1. Cu4HgF12 (space group Immm): DFT-r2SCAN maximum local spin magnetic moment μ_spin within a sphere 0.95 μB, mean spin splitting ⟨ΔEs⟩ of the filled bands (topmost 1 eV) 0.010 eV, splitting between spin-up and spin-down bands averaged over the bottom 1 eV of empty states 0.005 eV, stabilization energy of the best altermagnetic state over the best competing magnetic state 5.0 meV per magnetic atom
2. CoGeTeO₆ (space group P3̄1c): r2SCAN+U maximum local spin magnetic moment μ_spin within a sphere 2.68 μB, mean spin splitting ⟨ΔEs⟩ of the filled bands (topmost 1 eV) 0.008 eV, splitting between spin-up and spin-down bands averaged over the bottom 1 eV of empty states 0.003 eV, stabilization energy of the best altermagnetic state over the best competing magnetic state 1.8 meV per magnetic atom
3. Na2CrHfS4 (space group P2/m): DFT-r2SCAN maximum local spin magnetic moment μ_spin within a sphere 3.39 μB
4. Ca₂AgNpO₆ (space group C2/m): DFT-r2SCAN maximum local spin magnetic moment μ_spin within a sphere 0.95 μB